Computed values

Q: What does DFT (r2SCAN) give for P-site As (site 2 of 2) in CaP (P-62m) (1 out of 36)?
A: The ΔE_sub is 0.02 eV.

Task: estimate the DFT (PBEsol) result for the (100) surface of NiTi (Pnma) (10.2 Å film).
Answer: N(E) within ~0.2 eV of EF 1.083 states/eV per atom

Task: estimate the HLE16 result for Ga-site Zn in GaBAs2 (P3m1) (1 out of 9) (remark: doubtful: the k-points may have missed a band edge, or a crossing of bands).
Answer: calculated max. energy gap near EF 0.280 eV

Task: estimate the DFT (PBEsol) result for a (100) slab of PdRuLaSi2 (I-4m2) (10.3 Å thick film).
Answer: N(E) within ~0.2 eV of EF 0.523 states/eV per atom